GGA-PBEsol predicts that Cu2HgSnS2Se2 (C2) has a ΔE relative to the Fmm2 configuration of 0.782 meV atom⁻¹.
vdW-DF2 gives In2Ga2Te3S (Cm) (remark: doubtful: it includes the strain energy of another functional's geometry) a ΔE relative to the Fmm2 configuration of 0.929 meV atom⁻¹.